[DFT (PBEsol)] ordered Ge0.5Si0.5O2 (No. 65): maximum first-shell bond length around oxygen = 1.926 angstrom